{"compound": "monoclinic Hf₂ZrCo₄As₄", "space_group": "Pm, no. 6", "method": "r²SCAN", "magnetic moment per atom [μB per atom]": 0.00}
{"compound": "monoclinic Ca₃Ni₂Ga₄", "space_group": "C2/m, no. 12", "method": "r²SCAN", "average partial charge on calcium by Bader partitioning [e]": 1.35, "average partial charge on nickel by Bader partitioning [e]": -0.82, "average partial charge on gallium by Bader partitioning [e]": -0.60}
{"compound": "GdPtSn", "space_group": "P-62m", "method": "r²SCAN", "unsigned on-site spin magnetic moment (Gd, w/ SOC) [Bohr magnetons]": 7.05, "total spin magnetic moment with spin-orbit coupling [μB per formula unit]": 7.19}
{"compound": "tetragonal HfZr₂TiO", "space_group": "P4/mmm, no. 123", "method": "r²SCAN", "unscreened Drude plasma energy [eV]": 4.51, "lowest bare plasma energy over all polarisations [eV]": 4.18, "lowest-energy plasmon [eV]": 8.56, "plasmonic figure of merit −ε′/ε″ at 633 nm": 0.01, "solar absorptivity of the opaque material [%]": 40, "visible light transmittance of a 10 nm film [%]": 18}
{"compound": "NaHSeO4", "space_group": "P21/c", "method": "GW (G₀W₀@r2SCAN)", "calculated minimum vertical gap between the valence and conduction bands [eV]": 7.74, "Z(VBM)": 0.79, "quasiparticle residue at the bottom of the conduction band": 0.85, "calculated E_g^SOC [eV]": 7.72, "calculated min. direct gap (incl. SOC) [eV]": 7.75}
{"compound": "tetragonal Ca₂Cu₄SnSb₃", "space_group": "P4̄m2, no. 115", "system": "121Sb Mössbauer resonance", "method": "r²SCAN", "mean IS (vs. InSb) [mm/s]": 1.18}
{"compound": "monoclinic CuNiO₂", "space_group": "C2/m, no. 12", "method": "r2SCAN+U", "band gap pressure coefficient [meV/GPa]": -6.8, "calculated ∂E_g/∂(ln V) [eV]": 1.11, "calculated slope of the minimum direct gap vs. ln(V/V_0) [eV]": 0.26, "volume dependence of the magnetic moment, ∂ln m/∂ln V": 0.22, "bulk modulus under hydrostatic loading [GPa]": 162}
{"compound": "Ti6Co7Ga16", "space_group": "I4/mmm", "method": "r²SCAN", "3d-projected local density of states at the Fermi level per eV per titanium atom": 0.90, "3d-projected local density of states at the Fermi level per eV per cobalt atom": 0.87, "4s-projected local density of states at the Fermi level per eV per gallium atom": 0.013, "4p-projected local density of states at the Fermi level per eV per gallium atom": 0.14}
{"compound": "rhombohedral CaRh₂TeO₆", "space_group": "R3, no. 146", "method": "r2SCAN shifted to the HSE06 gap", "static index of refraction (electronic only)": 2.81, "electronic dielectric constant": 7.92, "refractive index at a wavelength of 589 nm": 3.20, "Δn (long-wavelength limit)": 0.186, "optical anisotropy Δn (589 nm)": 0.269, "direct absorption onset at α = 1 μm⁻¹ [eV]": 2.52}
{"compound": "Ta2Ru3Ga", "space_group": "Cmmm", "method": "r²SCAN", "4p orbital population per Ga atom (occupied states)": 2.3, "centroid of the occupied Ga 4p PDOS (E_F = 0) [eV]": -4.47}
{"compound": "orthorhombic TaNiAu", "space_group": "Imm2, no. 44", "method": "r²SCAN", "5d-projected local density of states at the Fermi level per eV per tantalum atom": 0.87, "3d-projected local density of states at the Fermi level per eV per nickel atom": 0.41, "5d-projected local density of states at the Fermi level per eV per gold atom": 0.086}
{"compound": "rhombohedral Zn₃ScAlO₆", "space_group": "R3m, no. 160", "method": "r²SCAN", "band gap pressure coefficient [meV/GPa]": 16.7, "calculated ∂E_g/∂(ln V) [eV]": -2.92, "calculated slope of the minimum direct gap vs. ln(V/V_0) [eV]": -2.92, "bulk modulus under hydrostatic loading [GPa]": 175}